the aqueous cleavage of the Si-Si bond of Si(SiH3)(OH)2-SiH3 (a cluster model of silicon) by F⁻, 4 further explicit waters, etchant at 1 mol/L, associative path / r2SCAN-D4/SMD//B3LYP-D4 (remark: this method missed its lab check) / Gibbs energy barrier at 25 °C (largest rise from the reactants or any minimum reached first) 38.6 kJ/mol / log10 of the Eyring rate per bond in s⁻¹ (25 °C, 1 mol/L of etchant) 6.0
3C-silicon carbide (space group F-43m, No. 216), vanadium replacing Si, 3C polytype, charge 0, spin 1/2, about D2d symmetry, nucleus: V with 4 C at 1.96 Å, part of the defect and with the most spin / DD-PBE0 on HSE06 geometries (remark: not checked against measurements) / quadrupole coupling eQVzz/h of ⁵¹V -7.13 MHz
beta-Si3N4 (space group P63/m), B on Si's site next to Mg on Si's site, in its lowest form at each charge / HSE06 (remark: not checked against measurements) / relaxation volume (charge -2, Fermi level at the valence band top) 3.1 Å³ / relaxation volume (charge -2, Fermi level at the conduction band bottom) -1.4 Å³
RhSi (space group Pnma), dissolved In, rich limits set by the pure elements or spontaneous vacancies, ignoring other compounds / optB86b-vdW on r2SCAN geometries (remark: the same calculation in r2SCAN missed its lab check) / equilibrium activation energy of diffusion by Si vacancies, from its most stable site (Rh-rich) 2.41 eV / equilibrium activation energy of diffusion by Si vacancies, from its most stable site (Si-rich) 4.50 eV
α-gallium(III) nitride, (P(N) + F(i)) complex, spin magnetic moments of 0 and 1 μB in charge states +3 and +2, respectively, metastable in charge state +2 / HISS (remark: it has rearranged away from the named sites; one charge is never the lowest (negative U); from an extrapolated curve; such values missed their lab check) / relaxation energy (charge +2, from the geometry of charge +3) 1.15 eV / Huang Rhys factor (charge +2, from the geometry of charge +3) 40
Zn-doped layered hexagonal BeO (33.3% of cation sites, layers held flat), zero pressure, one Be32Zn16O48 SQS / r2SCAN+rVV10 / mean Bader charge of Be 1.76 e / mean Bader charge of Zn 1.30 e / mean Bader charge of O -1.61 e
Ga-Zn-O in the amorphous phase (Ga:Zn at. ratio 5:1), Ga atom (bonded to 5 O; 3.31 Å from the defect) at interstitial H (charge +1; as a hydroxyl; nearest metals Ga at 2.3 Å, Zn at 2.4 Å, Zn at 2.8 Å, Ga at 3.0 Å and Ga at 3.3 Å) / LAK on r2SCAN geometries (remark: such values missed their lab check; a learned potential made the glass) / quadrupole coupling C_Q of ⁷¹Ga 20.0 MHz
alpha-quartz silicon dioxide, (As(Si) + C(O)) complex, spin magnetic moments of 0 and 1 μB in charge states -1 and -2, respectively, metastable in charge state -1 / DD-r2SCAN (remark: it has rearranged away from the named sites; one charge is never the lowest (negative U); the pair isn't bound at some charges; from an extrapolated curve; such values missed their lab check) / relaxation energy (charge -2, from the geometry of charge -1) 3.24 eV / Huang Rhys factor (charge -2, from the geometry of charge -1) 96
gaseous AlBr3(py), name: tribromo(pyridine)aluminium / G0W0@ωB97X-D3(BJ)//ωB97X-D3(BJ) (remark: not checked against measurements) / binding energy of occupied level 20 (counted from the highest, with levels of like energy grouped) 30.9 eV
the reaction SiF* → F* + Si* on Rh(100) / optB88-vdW//rev-vdW-DF2 (remark: not checked against measurements) / reaction energy (each species adsorbed separately) 1.41 eV
a single Zr adatom at a B step (with a triangular microfacet) of Ti(0001) / transition-state theory on RPBE with PBEsol's prefactor (remark: the same calculation in r2SCAN+rVV10 missed its lab check on barriers; the prefactor is assumed, and may be tenfold off) / rate per path of descending the step by exchange (25 °C) 1.6e+06 s⁻¹ / rate per path of descending the step by exchange (100 °C) 2.3e+07 s⁻¹ / rate per path of descending the step by exchange (250 °C) 5e+08 s⁻¹ / rate per path of descending the step by exchange (400 °C) 2.8e+09 s⁻¹
V2AlC (space group P63/mmc), interstitial N, most stable site, N next to 3 Al and 2 V, N taken from N2 gas / r2SCAN+rVV10 on rescaled r2SCAN geometries (remark: not checked against measurements) / solution energy (without zero-point energy) -0.91 eV / solution energy (with zero-point energy from r2SCAN) -0.88 eV
zircon (ZrSiO4), (Y(Zr) + H(i)) complex, charge -1, spin 1/2, about C1 symmetry, nucleus: Zr with 8 O at 2.16 to 2.35 Å and 1 H at 2.55 Å, with the most spin / DD-PBE0 on HSE06 geometries (remark: hardly checked against measurements for such a metal; this charge is never the stable one; the orbital term is left out, and may be large; the isotropic part lacks core polarization) / axial ⁹¹Zr hyperfine coupling b (A∥ = a + 2b) 26.8 MHz
2H-aluminum nitride, Cr(i) defect, charge state +3, 3 unpaired electrons, free-carrier scattering neglected, defect concentration 1 × 10²⁰ cm⁻³ / PBEsol (partly with r2SCAN force constants) + T-matrix and Boltzmann transport (remark: the same calculation in r2SCAN missed its lab check on dopants that give free carriers; the defect's scattering is probably a little low; leaves out scattering by the defect's spin or reorientation) / lattice thermal conductivity at 300 K (perpendicular to c) 132 W/(m K) / lattice thermal conductivity at 300 K (along c) 109 W/(m K)
pseudomorphically strained Re thin film on an adsorbate-free cubic TaN(100) substrate / rev-vdW-DF2 (remark: the same calculation in r2SCAN+rVV10 missed its lab check on wetting; depends on the slab's thickness, as the crystal is unstable; includes a change of the substrate itself; a soft, vacancy-free slab, unlike the real crystal) / energy per atom to add monolayer 2 from the unstrained bulk metal -0.57 eV
am-InGaZnO4 with a surface OH concentration of 6.9 per nm², C atom (in C3H10NOSn; bonded to 3 H and N; one of 2 alike) of the adsorbed product of the step O-SnMe(NMe2)2* + H2O → O-SnMe(NMe2)(OH)* + HNMe2 (earlier: SnMe(NMe2)3 binds at O-H and loses NMe2 as HNMe2), surface coverage 0.86 nm⁻² / r2SCAN on r2SCAN+rVV10 geometries (remark: one small patch, and a learned potential made the glass; the surface is metastable, as it has a lower form; the product may have lower forms) / Bader charge of C (ground state) 0.34 e / Bader charge of C (with the core hole, counting its charge) -0.78 e / adsorbate's gain of Bader electrons with the core hole (which overstates the charge transfer) 0.17 / range of the initial-state C 1s shifts over the like atoms (highest less lowest) 0.22 eV